Calculated properties

According to r²SCAN, tetragonal Ga3CoTi4 [P4/mmm, No. 123] has a formation enthalpy of -0.45 eV atom⁻¹.